{"formula": "Ag3Au2", "sg": "I4/mmm", "case": "(105) surface", "xc": "r2SCAN+rVV10", "work function [eV]": 4.8}
{"formula": "β1-divanadium hydride", "xc": "r²SCAN", "plasma energy in r2SCAN [eV]": 5.66, "resistivity at 300 K of a square wire 8 nm wide in r2SCAN [μΩ cm]": 25.2, "phonon-limited resistivity at 77 K by Ziman's formula in r2SCAN [μΩ cm]": 2.03, "Drude lifetime of the electrons at 300 K in r2SCAN [fs]": 7.0, "rise of the phonon-limited resistivity with temperature at 300 K in r2SCAN [% per K]": 0.405, "ratio of the highest to the lowest resistivity by direction in r2SCAN": 1.55}